Simulation summary

CsRbTeF₆ (No. 143), -1% biaxial strain in the (0001) plane / HSE06+BSE / ground-state direct-exciton binding energy: 2.127 eV / photon energy of the first optically allowed exciton resonance: 4.044 eV / 589 nm refractive index with excitonic contributions included: 1.693
MgCa₂F₆ (No. 162) / HSE06+BSE / ground-state direct-exciton binding energy: 1.365 eV / photon energy of the first optically allowed exciton resonance: 7.683 eV / 589 nm refractive index with excitonic contributions included: 1.478
Li2HfCl6 (R-3) / HSE06+BSE / ground-state direct-exciton binding energy: 1.786 eV / photon energy of the first optically allowed exciton resonance: 4.117 eV / 589 nm refractive index with excitonic contributions included: 1.962
hexagonal LiO (No. 194), +1.6% biaxial strain in the (0001) plane, other dimensions held / HSE06+BSE / ground-state direct-exciton binding energy: 2.569 eV / photon energy of the first optically allowed exciton resonance: 3.584 eV